{"formula": "Cd5ZnSe3S3", "sg": "Pm", "xc": "r2SCAN meta-GGA", "remark": "doubtful: it includes the strain energy of another functional's geometry", "formation energy per atom [eV atom⁻¹]": -0.80}
{"formula": "Mo3B4", "sg": "Immm", "xc": "PBEsol+DMFT", "calculated band-gap energy [eV]": 0.00}
{"formula": "V2Bi4O11", "sg": "P-1", "case": "substitutional tungsten on the vanadium site, on 1 of 4 sublattice sites", "xc": "PBEsol+DMFT", "maximum PM-phase persistent d-shell moment [μB]": 0.934, "largest unscreened (instantaneous) d-shell local moment [μB]": 1.612}
{"formula": "BeSrAsH", "sg": "P3m1", "case": "neutral arsenic-site vacancy, 36-atom supercell, elemental reference states", "xc": "HSE06 hybrid DFT", "remark": "doubtful: it includes the strain energy of another functional's geometry", "defect formation enthalpy ΔHf [eV]": 4.80}
{"formula": "Al3CuY2", "sg": "Cm", "case": "(010) slab, d_slab = 8.9 Å", "xc": "HSE06 hybrid DFT", "remark": "doubtful: it includes the strain energy of another functional's geometry", "surface energy σ [J/m^2]": 1.38}
{"formula": "Mg2ZnS2Se", "sg": "Cmc21", "case": "(110) surface, 18.0 Å film", "xc": "PET-MAD-S 1.6 (machine-learned potential)", "surface energy σ [J/m^2]": 0.50}
{"formula": "Bi2Sc2Sb2Te9", "case": "neutral tellurium-site vacancy (site 3 of 9) in a sheet, 30-atom supercell, elemental reference states", "xc": "DFT-LDA", "remark": "doubtful: it includes the strain energy of another functional's geometry", "defect formation enthalpy ΔHf [eV]": 1.97}
{"formula": "InAsS3", "case": "neutral As-on-S antisite (next to 2 As and 1 In) in a sheet, 20-atom cell, from the pure elements", "xc": "DFT (PBEsol)", "defect formation enthalpy ΔHf [eV]": 1.29}
{"formula": "V3W2Al", "sg": "P4/mmm", "case": "Ge substituting for Al, 1 in 4", "xc": "r2SCAN+D3(BJ)-ATM+SOC", "remark": "doubtful: the average over energy may be far from the value at the Fermi level itself, and can even change the other way", "N(E) within ~0.4 eV of EF [states/eV per atom]": 0.748}
{"formula": "NiNbZrSi2", "sg": "C2/m", "xc": "PET-OMat-S (machine-learned potential)", "lowest zone-center optical phonon frequency (negative if imaginary) [cm-1]": 129.0}
{"formula": "Pt5P2", "sg": "C2/c", "case": "(001) slab, d_slab = 11.0 Å", "xc": "DFT-LDA", "N(E) within ~0.2 eV of EF [states/eV per atom]": 0.489}
{"formula": "cubic perovskite URbO3", "case": "substitutional cesium on the rubidium site, on 1 of 7 sublattice sites", "xc": "DFT (PBEsol)", "length of lattice vector a [Å]": 4.317, "mean dopant–neighbour distance over the 12 closest atoms [Å]": 3.082, "change in average atomic volume [%]": 0.467}